Calculated properties

Compound; Case; Theory; Remark; Emission linewidth at 0 K for electron capture by the +1 charge state [eV]
low quartz (silicon dioxide); point defect Pt_Si, net spin moment: 1 μB for charge +1, 2 μB for charge 0; HSE06; "the spin is unsure; a lower electronic state was found; such values missed their lab check"; 0.59